Relaxed structures from a DFT study of these cases:
- an O vacancy with 2 N in place of 2 O beside it near the interface of amorphous HfO2 on amorphous Al2O3
- an O vacancy near the interface of amorphous HfO2 on amorphous Al2O3

They can include metastable forms and reference structures, such as a clean host or a free molecule. Learned potentials proposed many of the starting structures, and made any amorphous part.

A periodic cell (Al52Hf40N2O155), relaxed in HSE06:
249
Lattice="11 0 0 0 11 0 0 0 23.3476" pbc="T T T"
Al 3.32 7.147 -0.001
O 0.782 4.509 0.141
Hf 0.065 6.545 0.206
Hf 1.202 9.481 0.37
Hf 4.729 2.322 0.463
O 9.708 3.05 0.503
O 3.776 5.447 0.515
O 7.195 7.294 0.527
O 2.423 0.152 0.559
Hf 8.197 1.825 0.803
Hf 4.543 9.979 0.936
O 1.774 7.568 1.129
O 10.132 8.258 1.15
Hf 8.117 8.943 1.09
O 4.44 7.824 1.306
O 7.466 5.014 1.544
O 8.628 10.983 1.488
O 1.025 1.94 1.696
O 6.351 9.83 1.752
Hf 5.329 5.823 1.889
O 4.406 1.206 2.03
O 5.081 3.777 1.982
O 10.209 5.676 2.009
Hf 0.085 3.776 2.146
O 0.979 9.746 2.408
O 7.064 1.755 2.626
O 3.508 9.964 2.624
Hf 2.387 0.733 2.786
Hf 2.892 8.052 3.049
O 1.64 4.395 3.062
Hf 10.677 8.232 3.178
O 8.444 9.001 3.168
Hf 8.415 5.266 3.28
O 3.888 6.319 3.319
Hf 7.399 10.877 3.352
O 9.543 3.498 3.511
O 6.618 6.486 3.485
Hf 5.281 2.656 3.708
O 1.235 7.122 3.698
O 3.474 1.848 4.177
O 9.391 6.928 4.236
O 7.111 4 4.326
O 8.939 0.566 4.493
O 1.252 0.853 4.456
O 4.501 4.277 4.626
Hf 2.558 5.23 4.6
O 6.342 9.769 4.707
Hf 7.426 7.941 4.763
O 3.193 8.643 4.915
O 10.748 9.121 4.976
Hf 8.366 2.527 5.062
O 6.429 1.633 5.22
Hf 10.748 0.092 5.476
O 1.902 3.565 5.601
Hf 5.651 5.583 5.731
O 7.665 6.096 5.866
O 5.7 7.629 5.857
Hf 4.599 9.344 6.038
O 4.165 0.339 6.138
O 1.251 6.088 6.074
Hf 2.595 1.661 6.153
O 10.224 2.064 6.177
O 9.985 5.129 6.213
Hf 10.415 7.212 6.188
O 8.53 8.633 6.272
O 3.731 5.984 6.4
O 1.351 0.046 6.845
O 8.056 3.189 6.933
Hf 0.619 4.186 7.018
O 4.354 2.915 7.094
Hf 5.623 1.329 7.293
O 0.828 8.22 7.38
O 9.842 10.64 7.421
Hf 8.332 5.119 7.543
O 7.682 0.835 7.646
O 6.193 5.048 7.617
Hf 2.509 6.981 7.662
Hf 7.858 9.839 7.671
O 5.826 10.178 7.691
O 1.529 2.461 7.848
O 3.616 8.748 7.851
O 9.465 6.931 7.96
Hf 9.417 1.773 8.091
O 10.063 3.789 8.389
O 1.42 5.398 8.45
Hf 0.57 9.984 8.4
O 3.771 0.905 8.66
Hf 4.837 4.041 8.79
O 5.959 2.408 9.12
O 3.972 5.949 9.232
O 10.914 0.847 9.424
O 8.325 9.198 9.442
Hf 4.233 10.086 9.415
Hf 2.072 1.746 9.691
O 3.084 3.565 9.703
O 8.338 5.442 9.672
O 2.037 10.437 9.747
Hf 9.349 7.394 9.944
O 5.706 8.539 9.902
O 10.935 8.706 9.939
O 8.876 2.229 10.02
O 2.208 7.346 10.114
Hf 2.092 5.258 10.339
Hf 9.684 4.09 10.377
O 5.788 0.008 10.451
O 0.783 3.659 10.513
Hf 4.385 7.329 10.727
O 10.646 6.033 10.869
Hf 5.498 1.932 11.11
O 5.299 3.986 11.069
O 3.581 9.133 11.202
Hf 7.085 9.568 11.193
O 3.566 1.471 11.304
Hf 10.029 1.002 11.398
Hf 1.467 9.041 11.359
O 8.255 7.732 11.644
O 1.084 1.512 11.743
O 8.191 0.242 11.83
O 5.861 6.704 11.942
O 3.41 5.834 12.018
O 10.883 10.177 12.075
N 9.877 3.207 12.282
Al 0.767 3.271 12.295
Al 5.29 5.111 12.479
Al 10.834 6.241 12.625
Al 2.633 1.221 12.821
O 1.075 7.52 12.789
O 6.362 1.855 12.897
O 1.054 4.997 12.91
Al 7.456 6.624 12.919
O 6.422 9.334 12.956
O 2.072 10.371 13.145
O 9.268 5.921 13.332
O 2.208 2.938 13.366
N 6.957 4.794 13.36
Al 7.993 1.198 13.471
Al 8.672 4.142 13.517
Al 2.515 6.556 13.462
O 9.823 0.802 13.633
O 4.082 0.648 13.815
Al 0.296 10.666 13.82
O 3.492 8.026 13.925
Al 3.512 9.89 14.214
O 4.734 5.648 14.262
Al 5.557 1.306 14.542
O 8.524 2.677 14.5
O 6.838 7.355 14.624
Al 6.803 9.506 14.643
O 7.062 0.289 14.692
Al 1.678 4.035 14.713
O 0.904 1.165 14.82
Al 10.236 2.096 14.904
Al 4.9 7.396 14.88
Al 6.011 4.615 14.978
O 2.18 5.76 15.05
O 10.888 3.843 15.176
O 10.794 9.647 15.173
O 5.494 2.943 15.257
O 5.093 9.373 15.267
O 8.237 9.107 15.639
O 2.88 10.542 15.759
O 8.428 5.312 15.902
Al 8.248 7.258 15.914
Al 2.227 1.202 16.007
O 2.462 3.069 15.983
O 10.065 7.081 16.097
O 9.734 1.16 16.337
Al 9.314 10.37 16.326
Al 10.26 5.195 16.351
O 5.138 0.856 16.542
Al 0.109 8.461 16.451
O 4.39 7.199 16.586
Al 2.366 6.222 16.787
Al 4.338 10.27 16.841
O 5.987 4.85 16.862
Al 5.569 2.498 16.994
O 1.678 7.891 17.116
O 0.779 5.458 17.254
O 7.305 2.801 17.406
Al 7.735 4.614 17.371
O 7.384 7.243 17.505
Al 8.585 1.626 17.558
O 10.38 9.673 17.606
O 8.029 10.967 17.615
O 2.535 1.44 17.719
Al 5.643 7.659 17.748
Al 2.626 3.283 17.754
O 9.675 4.319 17.906
O 3.237 5.112 17.887
O 5.593 9.43 17.926
O 3.073 10.03 18.202
O 4.482 3.098 18.325
Al 4.965 4.975 18.371
Al 2.166 8.639 18.65
Al 6.98 10.175 18.735
O 1.235 3.481 18.893
Al 0.245 4.981 18.939
O 9.199 2.023 19.136
O 7.716 5.115 19.082
O 5.362 6.597 19.115
Al 2.721 0.461 19.246
Al 10.734 10.352 19.212
Al 8.031 6.961 19.269
O 9.749 6.897 19.48
O 0.904 0.601 19.566
Al 8.904 3.814 19.585
O 7.676 8.825 19.571
O 0.729 8.966 19.639
O 1.161 6.223 19.888
O 3.093 7.904 19.925
O 6.725 0.416 20.059
O 2.812 1.984 20.233
Al 1.05 2.288 20.189
O 5.387 4.431 20.181
Al 4.03 3.21 20.349
Al 0.048 7.525 20.408
O 9.485 10.759 20.37
Al 8.302 1.263 20.515
O 10.363 4.185 20.524
O 3.818 10.632 20.542
Al 2.721 6.289 20.743
O 7.896 3.029 20.85
Al 5.736 6.072 20.932
O 7.285 6.944 21.007
O 3.033 4.517 21.105
Al 4.004 8.874 21.138
Al 5.313 0.311 21.254
Al 7.264 8.671 21.278
O 5.121 2.247 21.38
Al 6.434 3.469 21.619
O 5.687 9.373 21.571
O 4.351 6.958 21.689
O 0.542 2.389 21.911
O 0.075 8.044 22.126
Al 9.577 10.618 22.116
O 8.506 0.998 22.296
Al 10.419 3.848 22.343
O 6.395 5.074 22.36
O 1.963 6.33 22.383
O 8.428 9.313 22.439
O 9.46 5.499 22.704
O 3.128 8.96 22.766
Al 2.536 4.561 22.876
O 0.092 10.924 22.906
O 5.167 0.428 23.03
O 2.864 2.802 23.229
Al 1.392 1.556 23.306
O 6.657 2.721 23.29
Al 7.776 5.737 23.268

A periodic cell (Al52Hf40N2O155), relaxed in HSE06:
249
Lattice="11 0 0 0 11 0 0 0 23.3476" pbc="T T T"
O 0.769 4.527 0.138
Hf 0.06 6.561 0.193
Hf 4.715 2.337 0.435
Hf 1.182 9.48 0.375
O 9.693 3.079 0.51
O 3.758 5.458 0.508
O 2.408 0.157 0.581
O 7.179 7.32 0.561
Hf 8.194 1.836 0.802
Hf 4.538 9.997 0.939
O 1.767 7.558 1.122
Hf 8.127 8.967 1.104
O 10.136 8.268 1.154
O 4.425 7.84 1.3
O 8.625 10.989 1.494
O 7.473 5.035 1.556
O 1.003 1.94 1.698
O 6.344 9.851 1.765
Hf 5.311 5.829 1.87
O 4.411 1.222 2.016
O 5.083 3.785 1.951
O 10.225 5.717 2.033
Hf 0.093 3.79 2.129
O 0.999 9.683 2.433
O 7.08 1.764 2.613
O 3.525 9.976 2.645
Hf 2.384 0.734 2.782
O 1.656 4.373 3.04
Hf 2.885 8.056 3.023
Hf 10.689 8.141 3.185
O 8.428 8.976 3.178
Hf 8.402 5.243 3.295
O 3.888 6.32 3.301
Hf 7.374 10.881 3.369
O 9.553 3.495 3.51
O 6.599 6.452 3.53
Hf 5.275 2.655 3.663
O 1.263 7.056 3.686
O 3.46 1.858 4.151
O 7.102 3.956 4.318
O 9.383 6.893 4.266
O 8.968 0.525 4.463
O 1.255 0.805 4.459
O 4.492 4.276 4.571
Hf 2.528 5.243 4.59
O 6.373 9.727 4.739
Hf 7.437 7.917 4.761
O 3.17 8.577 4.91
Hf 8.396 2.477 5.014
O 10.736 9.046 4.988
O 6.455 1.535 5.11
Hf 10.755 0.021 5.476
O 1.876 3.554 5.581
Hf 5.638 5.569 5.666
O 7.677 6.022 5.864
O 5.716 7.592 5.861
O 4.141 0.257 6.038
Hf 4.572 9.277 6.026
Hf 2.598 1.637 6.118
O 1.198 6.068 6.075
O 10.227 2.019 6.173
O 9.945 5.086 6.241
Hf 10.336 7.156 6.261
O 8.538 8.505 6.346
O 3.717 5.935 6.381
O 1.348 10.991 6.849
O 4.33 2.816 6.926
O 8.032 3.115 6.887
Hf 0.599 4.133 7.017
Hf 5.637 1.225 7.144
O 0.725 8.156 7.436
O 9.836 10.564 7.417
O 7.693 0.748 7.533
Hf 8.287 5.019 7.522
O 6.191 5.015 7.578
Hf 2.462 6.939 7.674
Hf 7.854 9.766 7.686
O 5.819 10.132 7.651
O 1.543 2.437 7.824
O 3.6 8.716 7.831
Hf 9.387 1.717 8.079
O 9.368 6.745 8.136
O 9.998 3.76 8.41
O 1.415 5.317 8.432
Hf 0.588 9.96 8.412
O 3.753 0.843 8.557
Hf 4.796 3.943 8.606
O 5.929 2.273 8.899
O 3.969 5.872 9.124
O 10.916 0.804 9.385
Hf 4.235 10.057 9.38
O 8.368 9.176 9.478
Hf 2.127 1.704 9.645
O 3.172 3.521 9.731
O 2.069 10.399 9.74
O 5.728 8.568 9.844
O 2.204 7.337 9.901
O 8.818 2.143 9.986
O 10.951 8.697 10.02
O 8.171 5.237 10.132
Hf 9.47 7.365 10.071
Hf 2.124 5.225 10.337
O 5.85 10.977 10.415
O 0.871 3.583 10.464
Hf 9.777 3.924 10.466
O 5.678 3.976 10.633
Hf 4.369 7.25 10.582
O 10.714 5.942 10.938
Hf 5.622 1.911 10.95
Hf 7.138 9.559 11.118
O 3.714 1.452 11.206
O 3.61 9.061 11.169
Al 6.798 5.091 11.32
Hf 10.092 0.896 11.38
Hf 1.524 8.994 11.411
O 1.259 1.38 11.613
O 5.99 6.645 11.589
O 8.348 7.733 11.687
O 8.19 0.195 11.803
O 3.321 6.008 11.873
N 10.063 2.855 12.166
Al 0.909 3.083 12.238
O 10.951 10.127 12.154
Al 2.784 1.144 12.714
Al 0.076 6.141 12.708
O 6.448 2.037 12.757
O 1.268 7.453 12.769
O 1.167 4.775 12.875
Al 7.127 7.121 12.941
O 6.608 8.987 12.977
N 7.177 5.085 13.144
O 2.132 10.408 13.173
Al 8.063 1.36 13.365
O 2.293 2.763 13.389
Al 2.878 6.589 13.522
O 4.262 0.596 13.663
O 9.792 0.745 13.678
O 9.705 5.922 13.67
Al 0.323 10.681 13.878
O 3.561 8.189 14.019
Al 8.685 4.56 14.079
Al 5.752 4.692 14.226
O 4.593 5.951 14.233
Al 3.567 9.983 14.237
O 8.586 2.817 14.397
O 7.067 0.39 14.517
Al 5.587 1.429 14.484
Al 1.687 4.053 14.628
Al 6.845 9.641 14.627
O 6.786 7.333 14.78
O 0.855 1.182 14.884
Al 10.238 2.127 14.868
O 5.482 3.156 15.01
O 2.17 5.798 15.024
Al 4.915 7.556 15.043
O 10.907 3.851 15.207
O 10.821 9.641 15.213
O 5.184 9.506 15.306
O 8.241 9.181 15.618
O 2.974 10.729 15.735
O 8.43 5.254 15.831
Al 2.208 1.319 16.01
O 2.488 3.159 15.975
Al 8.224 7.35 15.958
O 9.686 1.217 16.308
O 9.988 7.115 16.265
Al 9.349 10.428 16.314
O 5.168 1.127 16.41
Al 10.303 5.234 16.372
Al 0.086 8.475 16.511
O 4.368 7.324 16.702
Al 2.369 6.269 16.774
Al 4.406 10.488 16.836
Al 5.556 2.86 16.859
O 5.881 4.767 17.011
O 1.676 7.941 17.119
O 7.326 2.863 17.291
Al 7.647 4.67 17.344
O 0.807 5.505 17.259
Al 8.547 1.667 17.534
O 7.35 7.246 17.52
O 8.026 0 17.607
O 10.364 9.725 17.625
O 2.512 1.515 17.724
Al 2.62 3.361 17.763
Al 5.633 7.772 17.843
O 9.704 4.413 17.924
O 3.217 5.205 17.936
O 5.605 9.566 17.932
O 3.096 10.117 18.172
O 4.418 3.152 18.381
Al 4.927 5.051 18.465
Al 2.207 8.709 18.627
Al 7.003 10.242 18.765
O 1.242 3.528 18.914
Al 0.254 5.017 18.94
O 9.15 2.076 19.115
O 7.722 5.155 19.074
Al 2.706 0.519 19.244
O 5.378 6.675 19.191
Al 10.738 10.398 19.217
Al 8.013 6.981 19.302
O 9.72 7.008 19.536
O 0.886 0.658 19.561
Al 8.905 3.865 19.569
O 7.604 8.837 19.58
O 0.761 9.026 19.629
O 1.139 6.271 19.893
O 3.099 7.942 19.915
O 6.732 0.459 20.087
Al 1.046 2.334 20.205
O 5.394 4.479 20.226
O 2.796 2.001 20.278
Al 4.028 3.227 20.32
Al 0.06 7.597 20.411
O 9.473 10.792 20.363
Al 8.301 1.32 20.523
O 10.361 4.216 20.528
O 3.811 10.657 20.539
Al 2.707 6.317 20.727
O 7.909 3.089 20.871
Al 5.728 6.114 20.988
O 3.027 4.543 21.087
O 7.293 6.962 21.065
Al 3.987 8.907 21.149
Al 5.301 0.342 21.254
Al 7.248 8.695 21.301
O 5.117 2.278 21.379
Al 6.429 3.508 21.627
O 5.671 9.396 21.596
O 4.328 6.992 21.709
O 0.515 2.409 21.92
O 0.1 8.101 22.138
Al 9.575 10.642 22.111
O 8.513 1.026 22.296
Al 10.397 3.866 22.341
O 6.368 5.101 22.412
O 1.946 6.342 22.37
O 8.429 9.336 22.444
O 9.449 5.527 22.714
O 3.103 8.982 22.772
Al 2.522 4.573 22.857
O 0.088 10.949 22.913
O 5.148 0.446 23.026
O 2.841 2.814 23.224
Al 1.367 1.556 23.306
O 6.654 2.729 23.286
Al 7.768 5.774 23.279
Al 3.301 7.161 23.34

A periodic cell (Al52Hf40N2O155, charge -1, net moment 1 μB), relaxed in HSE06:
249
Lattice="11 0 0 0 11 0 0 0 23.3476" pbc="T T T"
Al 3.295 7.165 0.002
O 0.76 4.529 0.145
Hf 0.046 6.562 0.212
Hf 4.704 2.328 0.443
Hf 1.175 9.49 0.373
O 9.679 3.079 0.514
O 3.748 5.46 0.514
O 2.397 0.165 0.569
O 7.182 7.322 0.561
Hf 8.175 1.841 0.805
Hf 4.528 10 0.955
O 1.758 7.573 1.128
Hf 8.11 8.976 1.112
O 10.114 8.265 1.162
O 4.421 7.836 1.309
O 8.618 0 1.492
O 7.453 5.029 1.559
O 0.996 1.946 1.7
O 6.334 9.855 1.776
Hf 5.298 5.823 1.886
O 4.389 1.203 2.014
O 5.061 3.777 1.959
O 10.194 5.688 2.018
Hf 0.077 3.789 2.147
O 0.959 9.736 2.416
O 7.039 1.761 2.591
O 3.488 9.965 2.64
Hf 2.361 0.731 2.79
Hf 2.87 8.04 3.039
O 1.631 4.391 3.061
Hf 10.663 8.217 3.199
O 8.427 9.004 3.185
Hf 8.398 5.254 3.297
O 3.866 6.308 3.307
Hf 7.371 10.901 3.391
O 9.54 3.501 3.526
O 6.592 6.46 3.518
Hf 5.263 2.649 3.674
O 1.217 7.101 3.689
O 3.45 1.856 4.153
O 9.374 6.91 4.248
O 7.095 3.97 4.33
O 8.96 0.563 4.477
O 1.241 0.821 4.465
O 4.489 4.269 4.588
Hf 2.532 5.218 4.626
O 6.356 9.737 4.732
Hf 7.426 7.923 4.768
O 3.161 8.581 4.912
O 10.725 9.097 4.995
O 6.454 1.543 5.106
Hf 8.385 2.51 5.061
Hf 10.747 0.058 5.504
O 1.867 3.544 5.603
Hf 5.648 5.567 5.682
O 7.67 6.058 5.88
O 5.701 7.596 5.851
O 4.14 0.255 6.032
Hf 4.563 9.275 6.039
Hf 2.602 1.637 6.149
O 1.201 6.055 6.08
O 10.228 2.052 6.202
O 9.94 5.085 6.244
Hf 10.358 7.154 6.24
O 8.532 8.547 6.317
O 3.716 5.943 6.379
O 1.345 0.002 6.858
O 4.323 2.805 6.946
O 8.018 3.144 6.92
Hf 0.57 4.122 7.041
Hf 5.631 1.216 7.153
O 0.766 8.172 7.406
O 9.838 10.576 7.433
O 7.697 0.759 7.509
O 6.178 5.002 7.569
Hf 8.296 5.06 7.589
O 5.826 10.127 7.65
Hf 2.461 6.933 7.69
Hf 7.864 9.777 7.684
O 1.536 2.434 7.841
O 3.61 8.707 7.839
Hf 9.375 1.742 8.109
O 9.44 6.822 8.062
O 9.969 3.775 8.446
O 1.41 5.309 8.438
Hf 0.583 9.948 8.423
O 3.743 0.817 8.552
Hf 4.819 3.937 8.64
O 5.931 2.245 8.901
O 3.972 5.86 9.13
O 10.913 0.804 9.393
Hf 4.236 10.034 9.402
O 8.357 9.162 9.475
Hf 2.14 1.698 9.652
O 3.168 3.518 9.736
O 2.069 10.376 9.748
O 8.142 5.389 9.821
O 2.192 7.316 9.904
O 5.722 8.554 9.854
O 8.779 2.114 10.01
Hf 9.429 7.327 10.044
O 10.942 8.679 10.007
Hf 2.106 5.204 10.345
O 5.859 10.962 10.411
O 0.849 3.591 10.496
Hf 9.667 3.892 10.553
O 5.725 3.963 10.622
Hf 4.4 7.199 10.6
Hf 5.679 1.904 10.961
O 10.643 5.927 10.964
Hf 7.137 9.537 11.12
O 3.763 1.455 11.208
O 3.609 9.021 11.176
Al 6.965 5.004 11.307
Hf 10.103 0.855 11.386
Hf 1.52 8.958 11.398
O 6.039 6.564 11.53
O 1.306 1.352 11.596
O 8.335 7.713 11.693
O 8.182 0.173 11.813
O 3.309 5.993 11.889
N 10.102 2.74 12.211
Al 0.919 3.051 12.234
O 10.958 10.103 12.165
Al 2.807 1.134 12.704
Al 0.042 6.118 12.719
O 6.442 2.014 12.798
O 1.246 7.427 12.77
O 1.139 4.753 12.893
Al 7.079 7.093 12.934
O 6.56 8.959 12.965
N 7.118 5.127 13.22
O 2.133 10.399 13.178
Al 8.066 1.327 13.375
O 2.305 2.751 13.389
Al 2.846 6.585 13.531
O 4.26 0.581 13.677
O 9.761 0.674 13.734
O 9.705 5.898 13.729
Al 0.327 10.662 13.887
O 3.528 8.186 14.038
Al 8.634 4.554 14.075
Al 5.698 4.687 14.249
Al 3.552 9.979 14.247
O 4.552 5.957 14.259
O 8.574 2.806 14.397
O 7.055 0.352 14.526
Al 5.593 1.415 14.482
Al 1.667 4.042 14.625
Al 6.83 9.595 14.629
Al 10.23 2.116 14.847
O 6.754 7.381 14.801
O 0.85 1.176 14.875
O 5.451 3.141 15.026
O 2.14 5.792 15.034
Al 4.884 7.559 15.059
O 10.905 3.828 15.231
O 10.837 9.624 15.227
O 5.161 9.5 15.32
O 8.247 9.174 15.621
O 2.961 10.728 15.747
O 8.412 5.253 15.851
Al 2.195 1.319 16.007
O 2.481 3.156 15.977
Al 8.211 7.344 15.963
O 9.693 1.224 16.318
O 9.971 7.109 16.288
Al 9.351 10.434 16.294
O 5.163 1.115 16.432
Al 10.286 5.222 16.364
Al 0.069 8.466 16.528
O 4.343 7.322 16.719
Al 2.346 6.263 16.779
Al 4.396 10.483 16.84
Al 5.54 2.848 16.867
O 5.861 4.76 17.019
O 1.66 7.933 17.136
O 7.313 2.86 17.303
O 0.787 5.501 17.266
Al 7.627 4.666 17.351
Al 8.544 1.669 17.531
O 7.333 7.247 17.53
O 8.016 0.004 17.602
O 10.348 9.728 17.628
O 2.489 1.514 17.728
Al 2.6 3.358 17.765
Al 5.617 7.768 17.849
O 9.692 4.407 17.935
O 3.197 5.2 17.942
O 5.592 9.56 17.943
O 3.082 10.115 18.181
O 4.398 3.148 18.391
Al 4.905 5.047 18.469
Al 2.192 8.708 18.636
Al 6.997 10.243 18.758
O 1.227 3.529 18.921
Al 0.235 5.018 18.943
O 9.142 2.072 19.119
O 7.708 5.156 19.08
Al 2.688 0.519 19.247
O 5.355 6.672 19.196
Al 10.719 10.398 19.219
Al 8.006 6.982 19.301
O 9.711 7.001 19.544
O 0.869 0.656 19.569
Al 8.892 3.862 19.57
O 7.609 8.845 19.579
O 0.744 9.025 19.636
O 1.125 6.267 19.903
O 3.081 7.944 19.927
O 6.718 0.458 20.084
Al 1.027 2.334 20.209
O 5.376 4.479 20.231
O 2.776 2 20.285
Al 4.009 3.224 20.324
Al 0.048 7.594 20.421
O 9.459 10.793 20.369
Al 8.284 1.32 20.521
O 10.345 4.21 20.537
O 3.794 10.658 20.546
Al 2.693 6.317 20.737
O 7.885 3.086 20.862
Al 5.718 6.116 20.988
O 3.012 4.543 21.095
O 7.278 6.97 21.056
Al 3.977 8.909 21.154
Al 5.289 0.34 21.254
Al 7.242 8.701 21.296
O 5.101 2.274 21.378
Al 6.411 3.51 21.625
O 5.663 9.397 21.584
O 4.319 6.992 21.714
O 0.505 2.412 21.927
O 0.087 8.099 22.147
Al 9.557 10.649 22.117
O 8.495 1.033 22.296
Al 10.388 3.871 22.351
O 6.366 5.105 22.407
O 1.938 6.346 22.382
O 8.413 9.343 22.449
O 9.44 5.53 22.715
O 3.102 8.984 22.779
Al 2.512 4.576 22.866
O 0.073 10.95 22.91
O 5.144 0.439 23.028
O 2.835 2.818 23.229
Al 1.361 1.564 23.311
O 6.635 2.735 23.283
Al 7.76 5.77 23.29
